Calculations on thermal ALD of Ru on Ru(0001) from Ru(dmpd)2, then HCHO (doses: 10 Pa for 2 s then 100 Pa for 10 s, with 5 s purges, dmpd: 2,4-dimethylpentadienyl) with a mean-field microkinetic model on r²SCAN+rVV10//rev-vdW-DF2 (worse than guessing on published processes) (remark: this model missed its lab check; the model has no sink for the precursor's carbon, so any that stays limits growth; self-limited growth, with solid C favoured) yield a net Ru growth per cycle at 300 °C of 0.63 atoms/nm² and a net Ru growth per cycle at 400 °C of 0.83 atoms/nm².